Calculated properties

a-InGaO (In:Ga = 3:1), In atom (neighbours O at 2.05, 2.15, 2.19, 2.19, 2.35 and 2.64 Å; nearest metal Ga at 3.04 Å; 3.16 Å from the defect) at interstitial H (charge +1; as a hydroxyl; nearest metals In at 2.5 Å, In at 2.7 Å, In at 2.7 Å, Ga at 2.8 Å and Ga at 2.9 Å) by r²SCAN (remark: not checked against measurements; a learned potential made the glass; includes a lasting rearrangement of the glass; without the cell's charged background, about 0.2 eV higher per unit of positive charge; with the core hole its sign may differ) → initial-state In 1s core-level binding energy shift relative to the In average in the defect-free film 0.17 eV, initial-state ΔBE(In 1s) vs. the same atom without the defect 0.24 eV
amorphous InGaZnO4, In atom (bonded to 5 O; to 6 O without the defect; 2.34 Å from the defect) at an O vacancy (charge +2; the missing O was bonded to 2 In and 2 Zn; nearest metals Zn at 2.1 Å, In at 2.3 Å, In at 2.4 Å, Zn at 2.6 Å and Ga at 3.2 Å) by r²SCAN (remark: not checked against measurements; a learned potential made the glass; without the cell's charged background, about 0.2 eV higher per unit of positive charge; with the core hole its sign may differ) → initial-state In 1s core-level binding energy shift relative to the In average in the defect-free film 0.53 eV, initial-state ΔBE(In 1s) vs. the same atom without the defect 0.43 eV
amorphous In-Ga-Zn-O (In:Ga:Zn = 3:1:2), In atom (bonded to 6 O; 3.69 Å from the defect) at interstitial H (charge -1; as H on metal; nearest metals In at 1.8 Å, Zn at 1.8 Å, In at 2.8 Å, Zn at 2.8 Å and Zn at 3.0 Å) by r²SCAN (remark: not checked against measurements; a learned potential made the glass; usually not the lowest form at this charge; includes a lasting rearrangement of the glass; without the cell's charged background, about 0.2 eV higher per unit of positive charge; with the core hole its sign may differ) → initial-state In 1s core-level binding energy shift relative to the In average in the defect-free film 0.03 eV, initial-state ΔBE(In 1s) vs. the same atom without the defect -0.13 eV
a-InZnO (In:Zn = 5:1), In atom (bonded to 5 O; 3.25 Å from the defect) at interstitial H (charge +1; as a hydroxyl; nearest metals In at 2.5 Å, In at 2.7 Å, In at 2.8 Å, In at 2.8 Å and In at 2.9 Å) by r²SCAN (remark: not checked against measurements; a learned potential made the glass; without the cell's charged background, about 0.2 eV higher per unit of positive charge; with the core hole its sign may differ) → initial-state In 1s core-level binding energy shift relative to the In average in the defect-free film 0.19 eV, initial-state ΔBE(In 1s) vs. the same atom without the defect -0.08 eV
amorphous In-Ga-Zn oxide (In:Ga:Zn = 2:1:1), In atom (bonded to 6 O; 3.86 Å from the defect) at an O vacancy (charge 0; the missing O was bonded to 1 In and 2 Ga; nearest metals In at 1.5 Å, Ga at 1.7 Å, Ga at 2.8 Å, Zn at 3.2 Å and Zn at 3.3 Å) by r²SCAN (remark: not checked against measurements; a learned potential made the glass; with the core hole its sign may differ) → initial-state In 1s core-level binding energy shift relative to the In average in the defect-free film -0.13 eV, initial-state ΔBE(In 1s) vs. the same atom without the defect -0.10 eV
amorphous In-Ga-Zn-O (In:Ga:Zn = 10:1:1), In atom (bonded to 6 O; 2.97 Å from the defect) at interstitial H (charge -1; as H on metal; nearest metals In at 1.9 Å, In at 1.9 Å, In at 2.4 Å, Zn at 2.7 Å and In at 3.0 Å) by r²SCAN (remark: not checked against measurements; a learned potential made the glass; usually not the lowest form at this charge; without the cell's charged background, about 0.2 eV higher per unit of positive charge; with the core hole its sign may differ) → initial-state In 1s core-level binding energy shift relative to the In average in the defect-free film -0.46 eV, initial-state ΔBE(In 1s) vs. the same atom without the defect -0.07 eV
amorphous In-Ga-Zn-O (In:Ga:Zn = 2:1:2), In atom (neighbours O at 2.03, 2.06, 2.08 and 2.08 Å; nearest metal Zn at 3.03 Å), defect-free, quenched sample 4 by r²SCAN (remark: not checked against measurements; a learned potential made the glass) → initial-state In 1s core-level binding energy shift relative to the In average in the defect-free film 0.15 eV
a-InZnO (In:Zn = 1:3), In atom (bonded to 5 O; 3.66 Å from the defect) at interstitial H (charge -1; as a hydroxyl; nearest metals In at 2.4 Å, Zn at 2.5 Å, Zn at 2.6 Å, Zn at 2.8 Å and Zn at 2.9 Å) by r²SCAN (remark: not checked against measurements; a learned potential made the glass; it may ionize in a larger cell; metals trap two of the electrons, and in HSE06 such forms are almost never as stable as charge +1; includes a lasting rearrangement of the glass; without the cell's charged background, about 0.2 eV higher per unit of positive charge; with the core hole its sign may differ) → initial-state In 1s core-level binding energy shift relative to the In average in the defect-free film 0.06 eV, initial-state ΔBE(In 1s) vs. the same atom without the defect 0.09 eV
amorphous In2O3, In atom (bonded to 5 O; 2.59 Å from the defect) at an O vacancy holding two H (charge +2; as one H on metal and a hydroxyl; the missing O was bonded to 4 In; nearest metals In at 1.9 Å, In at 2.2 Å, In at 2.3 Å, In at 2.5 Å and In at 3.7 Å) by r²SCAN (remark: not checked against measurements; a learned potential made the glass; without the cell's charged background, about 0.2 eV higher per unit of positive charge; with the core hole its sign may differ) → initial-state In 1s core-level binding energy shift relative to the In average in the defect-free film 0.46 eV, initial-state ΔBE(In 1s) vs. the same atom without the defect 0.22 eV
amorphous In-Ga-Zn-O (In:Ga:Zn = 4:1:1), In atom (bonded to 5 O; to 6 O without the defect; 3.93 Å from the defect) at interstitial H (charge +1; as a hydroxyl; nearest metals Zn at 2.3 Å, In at 2.6 Å, Ga at 2.7 Å, In at 2.7 Å and In at 2.9 Å) by r²SCAN (remark: not checked against measurements; a learned potential made the glass; includes a lasting rearrangement of the glass; without the cell's charged background, about 0.2 eV higher per unit of positive charge; with the core hole its sign may differ) → initial-state In 1s core-level binding energy shift relative to the In average in the defect-free film -0.01 eV, initial-state ΔBE(In 1s) vs. the same atom without the defect 0.11 eV
amorphous In-Ga-Zn-O (In:Ga:Zn = 2:1:3), In atom (bonded to 6 O; 2.62 Å from the defect) at interstitial H (charge -1; as a hydroxyl; nearest metals Zn at 2.4 Å, Zn at 2.5 Å, In at 2.6 Å, In at 2.6 Å and In at 2.7 Å) by r²SCAN (remark: not checked against measurements; a learned potential made the glass; metals trap two of the electrons, and in HSE06 such forms are almost never as stable as charge +1; includes a lasting rearrangement of the glass; without the cell's charged background, about 0.2 eV higher per unit of positive charge; with the core hole its sign may differ) → initial-state In 1s core-level binding energy shift relative to the In average in the defect-free film 0.22 eV, initial-state ΔBE(In 1s) vs. the same atom without the defect -0.21 eV
a-InZnO (In:Zn = 1:1), In atom (neighbours O at 2.05, 2.09, 2.14, 2.18 and 2.32 Å; nearest metal Zn at 2.99 Å; 2.54 Å from the defect) at an O vacancy (charge +2; the missing O was bonded to 3 In and 1 Zn; nearest metals Zn at 2.1 Å, In at 2.2 Å, In at 2.5 Å, In at 2.7 Å and Zn at 3.4 Å) by r²SCAN (remark: not checked against measurements; a learned potential made the glass; without the cell's charged background, about 0.2 eV higher per unit of positive charge; with the core hole its sign may differ) → initial-state In 1s core-level binding energy shift relative to the In average in the defect-free film 0.36 eV, initial-state ΔBE(In 1s) vs. the same atom without the defect 0.47 eV